Relaxed structures from a DFT study of these cases:
- an N vacancy with added 2 H near the interface of Al2O3 on Al0.25Ga0.75N(0001)
- an N vacancy near the interface of Al2O3 on Al0.25Ga0.75N(0001)

They can include metastable forms and reference structures, such as a clean host or a free molecule. Learned potentials proposed many of the starting structures, and made any amorphous part.

A periodic cell (Al71Ga56H6N74O79, charge -4, net moment 1 μB), relaxed in r2SCAN:
286
Lattice="11.4785 0 0 -0.4415 11.47 0 -0.3357 -0.4538 23.5157" pbc="T T T"
N 5.586 3.182 0
N 7.853 5.502 0.038
N 0.807 10.098 0.034
N 8.73 2.402 0.126
N 2.534 4.004 0.105
N 10.959 4.808 0.094
N 0.367 1.689 0.167
N 4.72 6.299 0.171
N 6.927 8.599 0.161
N 3.959 9.337 0.232
N 6.547 0.168 0.291
N 1.751 7.087 0.253
N 10.05 7.853 0.309
N 9.119 10.928 0.311
Al 5.186 1.462 0.707
Ga 2.19 2.18 0.713
Ga 10.489 3.012 0.731
Ga 7.362 3.726 0.676
Ga 4.329 4.471 0.748
Ga 2.57 10.629 0.747
Ga 1.23 5.262 0.798
Ga 9.582 6.007 0.803
Ga 6.547 6.766 0.767
Al 3.498 7.578 0.828
Ga 0.37 8.358 0.839
Al 5.676 9.839 0.843
Ga 10.968 11.348 0.792
Al 8.294 0.726 0.866
Ga 8.675 9.096 0.892
N 5.193 1.387 2.643
N 8.259 0.681 2.735
N 2.175 2.162 2.679
N 10.536 2.967 2.681
N 7.417 3.726 2.662
N 4.331 4.488 2.698
N 1.257 5.302 2.745
N 6.537 6.793 2.717
N 3.414 7.554 2.711
N 5.68 9.883 2.72
N 2.571 10.666 2.699
N 10.967 11.367 2.731
N 9.627 6.012 2.751
N 0.416 8.302 2.779
N 8.742 9.085 2.802
Al 6.526 0.171 3.315
Al 3.465 0.926 3.32
Ga 0.388 1.694 3.346
Ga 8.757 2.474 3.34
Ga 5.658 3.195 3.3
Ga 2.568 3.968 3.337
Ga 4.769 6.274 3.348
Ga 3.887 9.358 3.336
Ga 10.967 4.741 3.375
Ga 7.85 5.497 3.355
Al 1.703 7.039 3.37
Ga 10.091 7.802 3.381
Ga 6.972 8.569 3.399
Ga 0.831 10.112 3.39
Ga 9.186 10.885 3.382
N 6.569 0.142 5.199
N 3.445 0.88 5.221
N 5.679 3.209 5.244
N 0.347 1.709 5.298
N 8.817 2.463 5.293
N 2.579 3.955 5.282
N 10.955 4.691 5.333
N 7.842 5.529 5.307
N 4.826 6.293 5.302
N 1.695 7.017 5.264
N 10.07 7.823 5.329
N 7.026 8.532 5.345
N 3.872 9.368 5.278
N 0.869 10.117 5.333
N 9.21 10.81 5.328
Ga 8.327 0.659 5.898
Ga 5.228 1.409 5.854
Al 10.539 2.94 5.939
Ga 7.443 3.714 5.914
Ga 4.348 4.48 5.898
Ga 1.259 5.226 5.949
Ga 9.637 6.013 5.928
Al 6.557 6.781 5.913
Ga 3.461 7.563 5.915
Ga 0.385 8.317 5.939
Al 8.768 9.063 5.932
Ga 5.666 9.84 5.901
Al 2.6 10.627 5.927
Ga -0.052 -0.094 5.952
Ga 2.143 2.165 5.958
N 5.286 1.412 7.75
N 8.362 0.678 7.84
N 10.534 2.885 7.842
N 4.298 4.448 7.84
N 6.561 6.764 7.797
N 8.794 9.065 7.825
N 5.628 9.819 7.837
N 2.639 10.588 7.808
N -0.011 -0.063 7.901
N 2.105 2.19 7.916
N 7.48 3.676 7.865
N 1.29 5.183 7.919
N 9.654 6 7.873
N 3.471 7.589 7.857
N 0.395 8.309 7.882
Ga 6.583 0.141 8.447
Al 8.789 2.416 8.439
Ga 5.663 3.17 8.443
Ga 4.78 6.256 8.43
Ga 7 8.571 8.444
Al 0.382 1.675 8.537
Al 2.602 3.908 8.504
Ga 10.942 4.694 8.498
Ga 7.874 5.491 8.479
Ga 1.714 7.018 8.489
Ga 10.118 7.779 8.531
Al 3.893 9.348 8.479
Ga 0.889 10.111 8.52
Ga 9.251 10.857 8.484
Ga 3.553 0.906 8.643
N 8.787 2.426 10.321
N 4.779 6.199 10.343
N 6.624 0.065 10.367
N 5.601 3.142 10.38
N 2.65 3.915 10.436
N 7.834 5.47 10.433
N 1.704 6.951 10.427
N 6.987 8.601 10.379
N 3.916 9.318 10.364
N 9.278 10.835 10.427
N 0.249 1.698 10.477
N 10.881 4.671 10.472
N 10.135 7.739 10.487
N 0.882 10.089 10.453
Ga 4.958 1.192 10.833
Ga 7.386 3.624 10.876
Ga 1.238 5.169 10.888
Ga 8.331 0.625 11.024
Al 10.435 2.927 11.03
Al 4.415 4.462 10.993
Ga 6.508 6.786 10.976
Ga 3.481 7.509 11.046
Ga 8.793 9.068 10.981
Al 5.644 9.842 10.956
Ga -0.009 -0.172 11.142
Ga 1.978 2.237 11.211
Ga 9.561 5.992 11.174
Ga 0.47 8.266 11.191
Al 2.515 10.137 11.414
H 2.698 0.902 11.465
H 2.124 8.692 12.115
H 8.436 0.675 12.564
O 7.369 3.291 12.735
O 4.856 4.742 12.725
O 1.093 5.104 12.731
O 5.374 9.763 12.708
O 3.907 7.248 12.837
O 6.612 7.263 12.751
O 9.037 8.988 12.835
O 10.376 3.029 12.873
O 4.57 2.143 13.032
O 9.01 6.103 13.027
O -0.207 10.76 12.98
O 1.735 2.618 13.111
O 0.113 7.904 13.128
O 2.621 10.827 13.108
Al 5.732 3.355 13.51
Al 8.156 7.646 13.555
Al 8.78 2.847 13.723
Al 0.422 3.705 13.723
Al 5.278 8.136 13.694
Al 0.791 6.447 13.823
Al 4.276 10.677 13.768
Al 3.962 5.796 13.944
Al 10.561 9.274 13.9
Al 3.195 2.405 14.088
Al 1.591 -0.207 14.23
O -0.399 5.363 14.637
O 8.612 1.314 14.651
O 2.324 6.243 14.721
O 5.481 0.375 14.829
Al 9.284 5.703 14.814
O 6.943 8.522 14.768
O 4.265 9.257 14.846
O 3.882 3.971 14.883
O 0.342 0.861 15.036
O 5.077 6.695 14.991
O 9.537 7.588 15.028
O 2.951 0.954 15.142
O 6.514 2.961 15.109
O 8.952 3.943 15.053
O 9.44 10.211 15.109
O 0.746 9.767 15.172
Al 10.096 0.467 15.275
Al 6.96 1.115 15.428
O 0.801 3.412 15.458
O 7.505 5.85 15.568
Al 7.968 9.534 15.832
Al 6.478 7.225 16.031
Al 7.427 4.145 16.187
Al 4.418 0.821 16.328
Al -0.149 4.766 16.38
O 7.231 11.013 16.391
Al 0.516 1.947 16.537
Al 2.283 6.415 16.47
Al 4.006 9.053 16.532
Al 4.303 4.021 16.605
O 10.266 1.283 16.804
O 9.713 5.696 16.844
O 2.469 8.158 16.763
Al 0.965 9.2 16.794
Al 9.62 7.492 16.913
O 6.103 1.347 17.035
O 0.681 6.165 16.971
O 7.959 8.195 17.014
O 3.83 2.398 17.13
O 5.282 7.978 17.23
O 5.897 4.498 17.273
O 10.787 8.806 17.301
O 3.903 10.695 17.261
O 3.231 5.235 17.372
O -0.271 3.417 17.573
O 8.436 3.707 17.669
Al 7.129 0.296 17.909
O 1.473 1.354 17.975
Al 9.569 2.401 17.96
O 1.557 9.864 18.382
O 8.443 1.117 18.648
Al 9.055 5.257 18.558
Al 3.293 2.298 18.816
O 9.712 7.152 18.868
Al 5.046 7.609 18.947
Al 10.251 9.219 18.981
Al 1.496 -0.031 19.102
Al 5.879 4.581 19.1
O 5.869 10.709 19.06
O 2.087 3.623 19.194
O 3.723 8.759 19.246
O 8.656 10.043 19.18
Al 4.048 10.6 19.179
O -0.655 10.942 19.177
Al 0.255 3.368 19.334
Al 2.9 5.263 19.264
O 3.392 0.575 19.429
O 4.637 5.952 19.355
O 1.678 6.6 19.386
Al 9.813 0.398 19.549
O 10.517 2.073 19.491
O 4.788 3.213 19.543
O 10.626 4.864 19.489
Al 1.932 8.404 19.52
O 7.527 5.152 19.579
Al -0.189 6.595 19.675
Al 7.086 9.619 19.702
O 6.491 8.022 19.786
O 0.114 8.454 19.936
O 1.575 -0.309 21.001
O 6.717 2.008 21.185
O 0.535 3.537 21.199
O 3.027 5.05 21.17
O 3.967 10.557 21.153
O 9.268 0.527 21.27
O 2.045 8.627 21.33
O 3.39 2.219 21.405
Al 5.228 2.855 21.433
O 5.794 4.69 21.393
O 10.821 6.307 21.44
Al 3.175 0.399 21.547
O 8.932 3.778 21.451
Al 7.594 5.063 21.523
O 7.216 9.694 21.471
O 8.019 6.862 21.584
O 4.813 7.584 21.57
O 10.002 9.21 21.582
Al 0.465 9.543 21.618
Al 10.587 4.483 21.708
Al 6.62 8.005 21.745
Al 8.332 2.048 21.755
Al 2.225 3.563 21.752
Al 4.464 5.831 21.823
Al 3.668 8.95 21.891
Al 9.629 7.472 22.005
Al 8.733 10.403 22.017
H 0.029 1.209 22.659
H 1.376 6.65 22.747
H 6.243 -0.304 22.782
N 3.173 0.435 23.504

A periodic cell (Al71Ga56H6N74O79, charge -4, net moment 1 μB), relaxed in r2SCAN:
286
Lattice="11.4785 0 0 -0.4415 11.47 0 -0.3357 -0.4538 23.5157" pbc="T T T"
N 5.574 3.182 0.009
N 7.839 5.502 0.048
N 0.795 10.101 0.031
N 8.712 2.402 0.129
N 2.523 4.004 0.108
N 10.944 4.811 0.082
N 0.349 1.692 0.165
N 4.711 6.301 0.168
N 1.738 7.092 0.246
N 6.916 8.604 0.169
N 3.951 9.34 0.239
N 6.53 0.17 0.296
N 10.038 7.857 0.3
N 9.102 10.929 0.307
Al 5.169 1.464 0.716
Ga 2.174 2.181 0.711
Ga 10.469 3.019 0.725
Ga 7.343 3.725 0.683
Ga 4.32 4.474 0.747
Ga 2.558 10.63 0.749
Ga 1.213 5.266 0.785
Ga 9.569 6.012 0.798
Ga 6.533 6.771 0.771
Al 3.486 7.58 0.824
Ga 0.354 8.36 0.833
Ga 10.949 11.348 0.784
Al 8.275 0.726 0.871
Ga 8.664 9.098 0.891
Al 5.664 9.845 0.855
N 5.163 1.392 2.649
N 8.225 0.684 2.742
N 2.145 2.169 2.675
N 10.501 2.976 2.671
N 7.385 3.728 2.669
N 4.315 4.494 2.696
N 1.227 5.314 2.728
N 9.599 6.018 2.745
N 6.513 6.803 2.72
N 3.39 7.559 2.706
N 5.655 9.895 2.732
N 2.544 10.669 2.699
N 10.935 11.369 2.719
N 0.386 8.306 2.768
N 8.715 9.091 2.801
Al 6.49 0.184 3.344
Al 3.435 0.931 3.326
Ga 0.349 1.698 3.329
Ga 8.724 2.478 3.347
Ga 5.626 3.191 3.32
Ga 2.542 3.985 3.318
Ga 3.861 9.362 3.343
Ga 10.941 4.748 3.367
Ga 7.821 5.502 3.357
Ga 4.743 6.283 3.352
Al 1.676 7.048 3.364
Ga 10.062 7.808 3.381
Ga 6.944 8.581 3.409
Ga 0.797 10.117 3.383
Ga 9.154 10.893 3.39
N 6.508 0.167 5.234
N 3.393 0.888 5.221
N 2.546 3.993 5.247
N 0.286 1.713 5.263
N 8.771 2.47 5.293
N 5.634 3.196 5.264
N 10.921 4.701 5.316
N 7.801 5.534 5.303
N 4.792 6.31 5.299
N 1.66 7.035 5.251
N 10.027 7.832 5.324
N 3.835 9.376 5.277
N 0.815 10.119 5.313
N 9.162 10.828 5.331
N 6.982 8.554 5.352
Ga 8.272 0.671 5.931
Ga 5.15 1.412 5.933
Ga 2.08 2.203 5.902
Al 10.495 2.951 5.934
Ga 7.398 3.717 5.928
Ga 4.316 4.492 5.894
Ga 1.222 5.249 5.944
Ga 9.599 6.015 5.921
Al 6.523 6.797 5.916
Ga 3.421 7.576 5.929
Ga 0.346 8.322 5.94
Al 8.727 9.08 5.936
Ga 5.616 9.86 5.938
Al 2.543 10.625 5.923
Ga 11.387 -0.086 5.953
N 1.995 2.295 7.796
N 10.476 2.905 7.826
N 4.277 4.472 7.82
N 6.534 6.789 7.793
N 8.75 9.088 7.823
N 2.56 10.557 7.778
N -0.048 -0.059 7.894
N 8.287 0.692 7.87
N 5.141 1.412 7.858
N 7.427 3.677 7.869
N 1.242 5.234 7.901
N 9.611 5.998 7.855
N 3.429 7.596 7.869
N 0.341 8.296 7.877
N 5.57 9.846 7.874
Ga 4.755 6.271 8.426
Ga 6.49 0.177 8.543
Al 0.344 1.701 8.518
Al 8.749 2.431 8.459
Ga 5.609 3.179 8.494
Al 2.565 3.967 8.474
Ga 10.912 4.704 8.499
Ga 7.835 5.497 8.471
Ga 1.676 7.037 8.529
Ga 10.056 7.78 8.505
Ga 6.957 8.603 8.456
Al 3.83 9.36 8.521
Ga 0.837 10.085 8.536
Ga 9.212 10.884 8.505
Ga 3.32 0.942 8.652
H 3.846 0.018 10.108
N 8.803 2.448 10.337
N 4.806 6.226 10.333
N 0.304 1.709 10.42
N 5.648 3.227 10.413
N 2.671 4.061 10.365
N 7.836 5.506 10.416
N 6.967 8.646 10.385
N 3.873 9.246 10.423
N 9.288 10.868 10.439
N 6.552 0.126 10.46
N 10.879 4.686 10.473
N 1.679 6.99 10.502
N 10.057 7.731 10.453
N 0.866 9.957 10.485
Ga 2.409 2.044 10.834
Ga 7.425 3.668 10.894
Ga 1.242 5.158 10.915
Ga 8.313 0.645 11.042
Al 10.5 2.904 11.007
Al 4.415 4.509 10.979
Ga 6.52 6.822 10.959
Ga 3.502 7.476 11.03
Ga 8.772 9.112 10.976
Al 5.598 9.863 10.986
Ga 0.07 -0.134 11.129
Ga 0.338 8.228 11.125
Ga 4.905 1.397 11.17
Ga 9.549 5.987 11.162
Al 2.58 10.525 11.213
H 2.208 0.519 11.495
H 8.427 0.715 12.581
O 4.852 4.76 12.727
O 6.603 7.254 12.746
O 5.383 9.738 12.737
O 7.477 3.422 12.773
O 1.09 5.025 12.771
O 9.061 8.983 12.819
O 10.472 2.974 12.865
O 3.826 7.268 12.852
O 1.955 2.502 13.045
O 9.031 6.134 13.017
O -0.211 10.772 12.98
O 0.218 7.928 13.068
O 2.624 10.579 13.081
O 4.864 2.128 13.161
Al 8.148 7.666 13.542
Al 0.612 3.482 13.615
Al 5.856 3.484 13.571
Al 8.878 2.881 13.74
Al 5.264 8.117 13.691
Al 0.819 6.426 13.807
Al 4.259 10.608 13.802
Al 10.589 9.279 13.881
Al 3.365 2.344 14.046
Al 3.946 5.79 13.953
Al 1.635 -0.253 14.17
O 8.679 1.338 14.65
O -0.388 5.581 14.746
O 5.559 0.283 14.844
Al 9.312 5.754 14.797
O 2.328 6.208 14.758
O 6.944 8.519 14.765
O 3.963 3.949 14.883
O 4.265 9.2 14.883
O 0.422 0.855 15.029
O 5.097 6.673 14.968
O 9.495 7.646 15.032
O 3.073 0.862 15.063
O 6.62 2.98 15.144
O 9.063 3.98 15.077
O 9.471 10.218 15.089
Al 10.16 0.465 15.247
O 0.751 9.744 15.163
Al 7.014 1.106 15.405
O 0.757 3.42 15.395
O 7.526 5.849 15.553
Al 8.003 9.523 15.807
Al 6.484 7.22 16.02
Al 7.505 4.159 16.211
Al 4.485 0.769 16.311
Al -0.172 4.772 16.352
O 7.294 11.011 16.387
Al 0.54 1.96 16.517
Al 2.266 6.362 16.511
Al 4.357 3.998 16.608
Al 3.997 9.01 16.562
O 10.313 1.268 16.79
O 2.451 8.117 16.794
Al 0.969 9.192 16.789
O 9.698 5.728 16.899
Al 9.598 7.507 16.924
O 6.139 1.329 17.021
O 7.947 8.21 17.031
O 3.86 2.363 17.097
O 0.715 6.05 17.128
O 5.279 7.931 17.238
O 5.941 4.497 17.287
O 10.798 8.787 17.309
O 3.926 10.666 17.274
O 3.28 5.207 17.385
O -0.248 3.41 17.558
O 8.477 3.7 17.693
Al 7.17 0.283 17.893
Al 9.611 2.386 17.946
O 1.517 1.359 17.962
O 1.572 9.861 18.375
O 8.476 1.112 18.64
Al 9.066 5.258 18.583
Al 3.273 2.273 18.764
O 9.72 7.178 18.918
Al 5.058 7.594 18.957
Al 10.262 9.2 18.995
Al 1.51 -0.037 19.092
Al 5.888 4.571 19.104
O 5.895 10.71 19.057
O 2.096 3.609 19.196
O 8.674 10.041 19.205
Al 4.073 10.601 19.179
O -0.638 10.933 19.171
Al 0.269 3.372 19.323
Al 2.919 5.243 19.269
O 3.745 8.76 19.255
O 3.404 0.568 19.436
O 4.651 5.944 19.389
O 1.721 6.6 19.436
O 10.552 2.061 19.484
O 4.777 3.209 19.533
O 10.63 4.854 19.513
Al 1.955 8.405 19.523
Al 9.834 0.392 19.55
O 7.533 5.147 19.595
Al -0.157 6.59 19.661
Al 7.099 9.61 19.698
O 6.5 8.014 19.796
O 0.141 8.458 19.946
O 1.579 -0.306 21
O 6.705 1.998 21.189
O 0.54 3.53 21.202
O 3.036 5.029 21.18
O 3.986 10.563 21.164
O 9.275 0.533 21.273
O 2.059 8.642 21.338
O 3.396 2.212 21.424
Al 5.216 2.85 21.422
O 5.795 4.676 21.403
O 10.834 6.31 21.44
Al 3.18 0.396 21.543
O 8.926 3.77 21.457
Al 7.59 5.057 21.53
O 7.214 9.693 21.473
O 8.016 6.857 21.597
O 4.817 7.585 21.581
O 10.005 9.211 21.58
Al 0.472 9.544 21.61
Al 10.588 4.484 21.684
Al 6.621 8.006 21.75
Al 8.321 2.043 21.755
Al 2.226 3.552 21.754
Al 4.467 5.828 21.814
Al 3.679 8.957 21.897
Al 9.632 7.47 21.99
Al 8.731 10.403 22.01
H 0.012 1.215 22.658
H 1.362 6.657 22.741
H 6.223 -0.302 22.787
N 3.157 0.435 23.509

A periodic cell (Al71Ga56H6N74O79, charge -3), relaxed in r2SCAN:
286
Lattice="11.4785 0 0 -0.4415 11.47 0 -0.3357 -0.4538 23.5157" pbc="T T T"
N 3.502 0.888 0
N 5.589 3.181 0.019
N 7.856 5.501 0.049
N 0.804 10.095 0.041
N 8.738 2.402 0.129
N 2.534 4.001 0.107
N 10.959 4.802 0.091
N 0.368 1.684 0.173
N 4.724 6.297 0.173
N 6.935 8.595 0.162
N 3.96 9.336 0.23
N 6.552 0.167 0.287
N 1.748 7.084 0.254
N 10.052 7.847 0.305
N 9.123 10.92 0.306
Al 5.188 1.458 0.711
Ga 2.193 2.18 0.717
Ga 10.492 3.011 0.735
Ga 7.365 3.722 0.675
Ga 4.33 4.472 0.746
Ga 2.575 10.625 0.746
Ga 1.23 5.257 0.796
Ga 9.586 6.003 0.801
Ga 6.549 6.766 0.767
Al 3.5 7.576 0.825
Ga 0.367 8.353 0.838
Al 5.679 9.836 0.837
Ga 10.965 11.343 0.794
Al 8.301 0.723 0.863
Ga 8.68 9.092 0.891
N 5.199 1.387 2.64
N 8.272 0.679 2.729
N 2.177 2.162 2.676
N 10.545 2.964 2.682
N 7.429 3.725 2.655
N 4.332 4.49 2.693
N 1.261 5.299 2.74
N 9.636 6.01 2.746
N 6.544 6.793 2.713
N 3.416 7.552 2.704
N 5.686 9.881 2.709
N 2.572 10.662 2.693
N 10.972 11.368 2.727
N 0.415 8.3 2.77
N 8.748 9.085 2.798
Al 6.537 0.169 3.311
Al 3.469 0.925 3.323
Ga 8.763 2.47 3.345
Ga 5.665 3.198 3.291
Ga 2.572 3.967 3.343
Ga 4.772 6.277 3.347
Ga 3.894 9.356 3.332
Ga 0.396 1.691 3.36
Ga 10.974 4.74 3.379
Ga 7.855 5.498 3.354
Al 1.705 7.04 3.37
Ga 10.094 7.802 3.385
Ga 6.975 8.574 3.401
Ga 0.832 10.11 3.392
Ga 9.193 10.886 3.392
N 6.583 0.141 5.182
N 3.452 0.88 5.213
N 5.689 3.224 5.218
N 0.362 1.707 5.303
N 8.828 2.466 5.286
N 2.579 3.957 5.279
N 10.962 4.692 5.323
N 7.848 5.534 5.293
N 4.828 6.302 5.288
N 1.694 7.023 5.255
N 10.072 7.827 5.324
N 7.028 8.543 5.336
N 3.879 9.366 5.26
N 0.864 10.113 5.318
N 9.222 10.821 5.328
Ga 5.247 1.418 5.838
Ga 8.328 0.664 5.918
Ga 7.45 3.716 5.916
Ga 4.357 4.485 5.892
Ga 9.643 6.011 5.927
Al 6.562 6.791 5.909
Ga 3.459 7.569 5.919
Al 8.77 9.073 5.936
Ga 5.664 9.854 5.913
Al 2.599 10.618 5.921
Ga -0.037 -0.096 5.984
Ga 2.163 2.162 5.987
Al 10.553 2.939 5.952
Ga 1.263 5.236 5.959
Ga 0.389 8.321 5.957
N 5.325 1.442 7.706
N 8.372 0.689 7.846
N 10.562 2.886 7.846
N 4.316 4.467 7.813
N 6.57 6.785 7.784
N 8.788 9.081 7.82
N 5.618 9.842 7.839
N 2.624 10.553 7.772
N 0.011 -0.071 7.925
N 2.139 2.195 7.931
N 7.501 3.689 7.85
N 1.29 5.204 7.91
N 9.659 5.997 7.857
N 3.464 7.586 7.851
N 0.384 8.305 7.892
Ga 5.676 3.186 8.443
Ga 4.789 6.268 8.418
Ga 6.568 0.181 8.491
Al 8.81 2.429 8.453
Al 2.62 3.936 8.519
Ga 10.952 4.698 8.512
Ga 7.876 5.503 8.472
Ga 1.709 7.029 8.525
Ga 10.093 7.781 8.516
Ga 6.988 8.602 8.451
Al 3.878 9.351 8.48
Ga 9.257 10.873 8.508
Ga 3.579 0.885 8.648
Al 0.42 1.67 8.584
Ga 0.903 10.095 8.589
H 2.594 0.269 10.073
N 8.819 2.46 10.328
N 4.792 6.266 10.323
N 6.575 0.153 10.394
N 5.648 3.279 10.367
N 2.669 4.048 10.393
N 7.832 5.511 10.414
N 6.946 8.662 10.378
N 3.841 9.33 10.368
N 9.267 10.859 10.44
N 0.317 1.687 10.5
N 10.893 4.687 10.478
N 1.681 7.012 10.489
N 10.041 7.723 10.46
N 0.818 9.945 10.557
Ga 4.745 1.476 10.805
Ga 7.423 3.667 10.883
Ga 1.257 5.18 10.909
Ga 8.299 0.66 11.027
Al 10.499 2.913 11.039
Al 4.409 4.542 10.971
Ga 6.514 6.838 10.955
Ga 3.495 7.537 11.005
Ga 8.748 9.106 10.983
Al 5.576 9.927 10.963
Ga -0.004 -0.166 11.17
Ga 2.261 2.095 11.201
Ga 9.543 5.978 11.163
Ga 0.315 8.212 11.15
Al 2.543 10.567 11.2
H 4.407 0.038 11.618
H 8.445 0.739 12.566
O 7.418 3.375 12.748
O 4.836 4.775 12.718
O 6.581 7.266 12.743
O 5.349 9.756 12.713
O 1.097 5.092 12.753
O 3.807 7.299 12.826
O 9.035 8.973 12.828
O 10.415 3.029 12.885
O 4.715 2.127 13.047
O 9.008 6.119 13.017
O -0.294 10.794 13.023
O 1.797 2.59 13.147
O 0.184 7.938 13.09
O 2.482 10.634 13.067
Al 5.777 3.42 13.513
Al 8.126 7.651 13.543
Al 8.814 2.856 13.728
Al 0.484 3.655 13.713
Al 5.238 8.156 13.672
Al 4.182 10.664 13.721
Al 0.8 6.453 13.817
Al 3.929 5.815 13.926
Al 10.547 9.271 13.909
Al 3.28 2.363 14.042
Al 1.562 -0.249 14.207
O 8.634 1.321 14.659
O -0.395 5.436 14.675
O 5.496 0.314 14.804
Al 9.291 5.719 14.791
O 2.312 6.232 14.752
O 6.928 8.522 14.765
O 4.211 9.251 14.834
O 3.915 3.947 14.868
O 5.059 6.707 14.959
O 9.529 7.603 15.026
O 0.374 0.837 15.09
O 3.015 0.879 15.067
O 6.549 2.965 15.107
O 8.991 3.957 15.067
O 9.43 10.204 15.124
O 0.708 9.73 15.179
Al 10.112 0.457 15.278
Al 6.959 1.102 15.39
O 0.75 3.416 15.472
O 7.501 5.851 15.551
Al 7.954 9.531 15.828
Al 6.458 7.219 16.004
Al 7.45 4.146 16.181
Al 4.436 0.778 16.29
Al -0.181 4.765 16.383
O 7.231 11.01 16.395
Al 2.261 6.382 16.501
Al 3.982 9.032 16.515
Al 0.5 1.952 16.553
Al 4.309 3.993 16.589
O 10.262 1.269 16.823
O 2.449 8.132 16.797
Al 0.952 9.185 16.801
O 9.694 5.711 16.88
Al 9.595 7.498 16.908
O 6.092 1.337 17.007
O 7.942 8.198 17.022
O 3.817 2.366 17.102
O 0.682 6.107 17.065
O 5.261 7.959 17.222
O 5.899 4.491 17.264
O 10.782 8.783 17.325
O 3.895 10.672 17.265
O 3.242 5.206 17.385
O -0.292 3.415 17.596
O 8.43 3.707 17.685
Al 7.119 0.3 17.894
O 1.476 1.373 18.012
Al 9.558 2.395 17.968
O 1.555 9.86 18.393
Al 9.048 5.257 18.575
O 8.426 1.112 18.662
Al 3.253 2.272 18.773
O 9.703 7.153 18.916
Al 5.043 7.599 18.938
Al 10.244 9.199 18.998
Al 1.488 -0.041 19.115
Al 5.873 4.567 19.076
O 5.863 10.713 19.059
O 2.083 3.611 19.224
O 8.656 10.037 19.212
Al 4.043 10.593 19.165
O -0.658 10.93 19.195
Al 0.248 3.35 19.341
Al 2.905 5.246 19.267
O 3.728 8.752 19.277
O 3.384 0.566 19.45
O 4.641 5.945 19.377
O 1.693 6.591 19.422
Al 9.804 0.387 19.547
O 10.503 2.063 19.509
O 4.774 3.206 19.539
O 10.614 4.848 19.537
Al 1.936 8.396 19.524
O 7.513 5.141 19.594
Al -0.179 6.585 19.672
Al 7.074 9.619 19.695
O 6.483 8.018 19.79
O 0.12 8.451 19.954
O 1.568 -0.308 21.022
O 6.709 1.998 21.207
O 0.532 3.508 21.219
O 3.027 5.042 21.187
O 3.974 10.559 21.17
O 9.268 0.522 21.281
O 2.045 8.626 21.344
O 3.401 2.212 21.435
Al 5.22 2.853 21.418
O 5.79 4.676 21.421
Al 3.179 0.394 21.542
O 8.924 3.773 21.466
Al 7.585 5.053 21.521
O 10.837 6.306 21.456
O 7.206 9.69 21.473
O 8.018 6.852 21.592
O 4.82 7.579 21.59
O 10.002 9.202 21.595
Al 0.466 9.536 21.616
Al 2.227 3.553 21.746
Al 10.586 4.479 21.684
Al 6.622 7.999 21.737
Al 8.331 2.042 21.753
Al 4.467 5.826 21.816
Al 3.673 8.947 21.882
Al 9.631 7.462 21.996
Al 8.726 10.393 22.007
H 0.031 1.208 22.668
H 1.37 6.647 22.749
H 6.246 -0.302 22.778
